Within HSE06, MnP-type PdSi (remark: not checked against measurements) is found to have a ballistic-limit conductance per cross-sectional area, current crossing the (111) plane of 0.556 ×10¹⁵ S/m² and an average Sharvin conductance per unit area over all plane orientations of 0.547 ×10¹⁵ S/m².
Within optB88-vdW//r²SCAN+rVV10, the reaction [C4H9O3P]H* + MoF6 → [C4H9O3P]MoF5* + HF at a full inhibitor layer of butylphosphonic acid (bound by BuPO3H2 + OH* → PC4H10O3* + H2O; 3.4 per nm²) on amorphous SiO2 with 4.1 OH per nm² (1.45 nm² cell) (remark: not checked against measurements; one patch of a glass that a learned potential made; the slab has a lower form) is found to have a reaction energy from the separated reactants to the separated products of 0.20 eV.
Within RPBE//r²SCAN+rVV10, the etch step (*Ge)(*GeH)(*Si)SiF + HF(g) → (*Ge)(*Si)SiF2 + *GeH2 (HF breaking the Si-Ge dimer bond) on Si0.5Ge0.5(100)-(2×1) with its dimer atoms each bearing one H (one Si at the site coordinated before the step to F at 1.61 Å, Si at 2.36 Å and Ge at 2.39 and 2.45 Å, 1.22 nm² simulation cell) (remark: r2SCAN+rVV10 missed its lab check on barriers; one random arrangement of the alloy) is found to have an activation energy from the adsorbed state of 1.37 eV, a saddle-point energy relative to the separated reactants of 1.31 eV and a reverse activation barrier, E_a,rev of 2.24 eV.
Within LAK on r²SCAN geometries, an O atom (bonded to 2 In and 2 Zn; 3.04 Å from the defect) at interstitial H (charge -1; as H on metal; nearest metals Ga at 1.6 Å, In at 2.7 Å, Ga at 2.7 Å, Ga at 2.9 Å and Zn at 2.9 Å) in amorphous InGaZnO4 of low density (5.24 g/cm³) (remark: such values missed their lab check; a learned potential made the glass; usually not the lowest form at this charge) is found to have a C_Q (e²qQ/h) of ¹⁷O of 3.60 MHz.
Within r²SCAN on HSE06 geometries, the point defect V_As in zinc-blende GaAs (space group No. 216) (charge 0, spin 1/2, about Cs symmetry, nucleus: Ga with 4 As at 2.45 to 2.46 Å, 4.14 Å from the atom with the most spin, mean of 2 alike) (remark: this charge is never the stable one) is found to have an integrated spin magnetization in the atom's Voronoi volume of 0.027 electrons.
dissociation of adsorbed cyclo[CH2CH2CH2CH2CH2CH2] into cyclo[CH2CH2CH2CH2CH2CH]* and H* on Ru(10-15) was studied in RPBE//rev-vdW-DF2 (remark: not checked against measurements), where its reaction energy E_rxn, non-interacting separate adsorbates equals -0.02 eV.
Within r²SCAN+rVV10, (Ca, V)-codoped AlN in the rocksalt structure (16.7% and 8.33% of cation sites, respectively) (σ = 0, single SQS configuration, Al36Ca8V4N48) is found to have an effective coordination number around N of 4.9 and an average bond length of N of 2.033 angstrom.
Within ωB97M-V//ωB97X-D3(BJ), the gas-phase dissociation ZrCl3(OPh)⁻ → ZrCl3 + OPh⁻ (remark: not checked against measurements) is found to have a ΔE of dissociation at 0 K of 3.36 eV.
Within r2SCAN, the point defect Li_i in cubic Sc2O3 (remark: this charge state isn't settled) is found to have a closest lithium–oxygen distance, charge state -1 of 2.00 angstrom, a closest lithium–oxygen distance, charge state -2 of 1.93 angstrom and a closest lithium–oxygen distance, charge state -3 of 1.91 angstrom.
the removal of one fluorine atom from an isolated SnF(NH2)3 molecule to leave Sn(NH2)3 was studied in PBE0-D3(BJ)//ωB97X-D3(BJ) (remark: not checked against measurements), where its 0 K bond dissociation energy equals 4.83 eV.
An O atom (neighbours Ga at 1.84 Å (which has 4 O), Ga at 1.87 Å (4 O), Ga at 2.04 Å (5 O); H at 2.11 Å; 2.11 Å from the defect) at interstitial H (charge -1; as H on metal; nearest metals In at 1.7 Å, Ga at 1.9 Å, Zn at 2.9 Å, Ga at 3.0 Å and Ga at 3.2 Å) in a-In–Ga–Zn–O with cation ratio In:Ga:Zn = 3:1:2 was studied in r2SCAN (remark: not checked against measurements; a learned potential made the glass; usually not the lowest form at this charge; without the cell's charged background, about 0.2 eV higher per unit of positive charge; with the core hole its sign may differ), where its initial-state oxygen 1s core-electron binding energy minus its mean value in the film without defects equals -0.30 eV and its initial-state O 1s core-level binding energy shift relative to the same atom in the defect-free structure equals -0.77 eV.
adsorbed W cluster of size n = 4 on Rh(111) (adsorption only, no surface reaction) was studied in r²SCAN+rVV10 (remark: this method missed its lab check; the slab's magnetism may be an artefact), where its energy of the heaped or upright form less the flat-lying form equals 1.00 eV.
Within optB88-vdW//rev-vdW-DF2, the dissociation of adsorbed ZnF2 into adsorbed ZnF and F on Ir(111) (remark: this method puts whole depositions too far uphill) is found to have a reaction energy E_rxn, non-interacting separate adsorbates of 0.07 eV.
Within HSE06, N on Si's site near the interface of Al2O3 on Si(001) (interface 1 (Al2O3 on the upper Si(001) face), 3.5 Å into the Si) (remark: one site in one model; shallow levels aren't counted; includes a wider rearrangement of the stack) is found to have a stable defect charge at E_F − E_V = 0, with E_V that of Si of 1 e and a stable defect charge at the n-type limit of the Si gap (E_F = E_CBM) of -1 e.
NH3 adsorbed on chlorinated α-Al2O3(0001), with 5.1 terminal Cl and 5.1 bridging OH per nm² (coverage 0.73 per nm², reacted: NH4 (with H from the surface, unbound)) was studied in HSE06-D3//r²SCAN+rVV10 (remark: not checked against measurements; other products may be lower), where its E_ads for reactive adsorption from the gas phase (negative if exothermic) equals -1.72 eV.
Within LDA, wurtzite AlN co-doped with Zn (12.5% of cation sites) and Hf (12.5% of cation sites) (σ = 0, single SQS configuration, Al36Zn6Hf6N48) (remark: not checked against measurements) is found to have a unit-cell edge length a of 3.173 angstrom and a cell length c of 4.974 angstrom.
Within ωB97M-V//r²SCAN+rVV10, the etch step (*Si)2(*SiH)SiF + HF(g) + H2O(g) → (*Si)(*SiH)SiF2 + *SiH + H2O(g) (HF breaking the Si-Si back bond, with H2O as the proton's relay) on Si(100)-(2×1), with one H on each dimer atom (1.18 nm² cell) (remark: r2SCAN+rVV10 missed its lab check on barriers; a higher saddle may lie on the way; the saddle covers only a later part of the step) is found to have an activation energy from the adsorbed state of 1.44 eV and a saddle-point energy relative to the separated reactants of 0.57 eV.
polar orthorhombic (Pca21) ZrO2 with In on 12.5% of the cation sites and Ta on 12.5% of the cation sites (stress-free, one quasi-random Zr24In4Ta4O64 cell, uniform polarization reversal with oxygen crossing the cation planes, through Pbcm) was studied in r²SCAN+rVV10 (remark: this method missed its lab check; real films switch at far lower fields), where its ideal coercive field from the steepest point of the switching energy profile, forward equals 15.6 MV/cm and its E_c,int from the path's maximum slope, backward direction equals 13.9 MV/cm.
The reaction Cl* + H* → HCl(g) (recombinative desorption) at an adatom and the nearest rest atom (N-H and Al-Cl) on otherwise H-passivated AlN(0001) slab with the 2×2 N-adatom structure (1.00 nm² surface cell) was studied in rev-vdW-DF2//r²SCAN+rVV10 (remark: r2SCAN+rVV10 missed its lab check on barriers; no saddle was found), where its forward reaction barrier, E_a,fwd equals 4.66 eV.
The etch step (*N)2SiF2 + HF(g) + H2O(g) → (*N)SiF3 + *NH + H2O(g) (HF breaking the Si-N back bond, with H2O as the proton's relay; once the site has reacted with 1 HF) on NH2/NH-terminated a-Si3N4 (4.3 NH2 nm⁻², 4.3 NH nm⁻²) (central Si with r(Si–F) = 1.59, 1.61 Å and r(Si–N) = 1.73, 1.75 Å before reaction, scissile bond 1.73 Å, A_cell = 1.16 nm²) was studied in HSE06-D3(BJ)//r²SCAN+rVV10 (remark: not checked against measurements; one patch of a glass that a learned potential made; one site of one small amorphous model; the surface is metastable, as it has a lower form), where its coadsorption energy E_coads of both reactant molecules (negative = bound) equals -1.06 eV and its reaction energy ΔE at the most favourable site found (isolated reactants to isolated products) equals -1.26 eV.
Within PBE0-D3(BJ)/SMD//B3LYP-D4, Ge(OH)3-OSiH3 + H2O (aqueous Ge–O cleavage, SiGe oxide cluster model) (3 additional explicit water molecules, pure water, associative mechanism) (remark: this method missed its lab check) is found to have a free energy of the pre-reaction complex with respect to the isolated reactants at 25 °C of 9.7 kJ/mol, a ΔG of TS1 for Ge-O bond formation at 25 °C with respect to the separate reactants of 28.3 kJ/mol, a Gibbs free energy at 25 °C of adduct intermediate Int1 referenced to the infinitely separated reactants of 27.7 kJ/mol, a ΔG of the second intermediate vs. separated reactants (adduct, 25 °C) of 46.9 kJ/mol, a Gibbs free energy change for forming the third intermediate (adduct) from the isolated reactants at 25 °C of 45.1 kJ/mol and a Gibbs free energy change from the separated reactants to the product complex at 25 °C of 17.5 kJ/mol.
An O atom (bonded to 3 In at 2.07 to 2.28 Å) in amorphous oxide of In and Ga in the atomic ratio 1:1 (undefected host, quenched structure no. 2) was studied in r²SCAN with semicore states (remark: such values missed their lab check; a learned potential made the glass), where its C_Q (e²qQ/h) of ¹⁷O equals 4.00 MHz.
An O atom (bonded to 1 In, 2 Ga and 1 Zn; to 1 In, 1 Ga and 1 Zn without the defect; 1.74 Å from the defect) at an O vacancy holding one H (charge +1; as H on metal; the missing O was bonded to 1 In, 1 Ga and 2 Zn; nearest metals In at 1.9 Å, Zn at 2.0 Å, Zn at 2.1 Å, Ga at 2.2 Å and Ga at 3.6 Å) in a-In–Ga–Zn–O with cation ratio In:Ga:Zn = 2:1:1 was studied in r2SCAN (remark: not checked against measurements; a learned potential made the glass; without the cell's charged background, about 0.2 eV higher per unit of positive charge; with the core hole its sign may differ), where its initial-state oxygen 1s core-electron binding energy minus its mean value in the film without defects equals 0.18 eV and its initial-state O 1s core-level binding energy shift relative to the same atom in the defect-free structure equals 0.30 eV.
free-standing single layer of 2H-WSe2 with one W atom removed was studied in r²SCAN+rVV10 (remark: not checked against measurements), where its neutral-state formation energy with body-centred cubic tungsten as the reference phase equals 5.49 eV, its neutral defect formation energy (W-rich) equals 5.49 eV and its neutral defect formation energy (Se-rich) equals 3.87 eV.